Simulation summary

Compound & Symmetry & System & Functional & Remark & Result \\
\hline
wurtzite AlN & P63mc & Tc on Al's site, charge -2, spin 2, about Cs symmetry, nucleus: Al with 4 N at 1.82 to 1.91 Å, 3.01 Å from the atom with the most spin, mean of 2 alike & DD-PBE0 on HSE06 geometries & - & ²⁷Al quadrupolar coupling constant -5.78 MHz; Voronoi atomic spin population ρ 0.026 electrons \\
alpha-alumina & - & (C_Al + Ca_Al) complex, charge -3, spin 1/2, about C1 symmetry, nucleus: Al with 3 O at 1.77 to 1.86 Å and 1 C at 2.04 Å, 2.04 Å from the atom with the most spin & HSE06 & the sign means little, as η is near 1 & ²⁷Al quadrupolar coupling constant 6.24 MHz; asymmetry parameter η 0.96 \\